| Crystal | Space group | Theory | Volume [Å³/atom] |
|---|---|---|---|
| cesium scandium sulfide (CsScS2) | #194 | r²SCAN | 25.9 |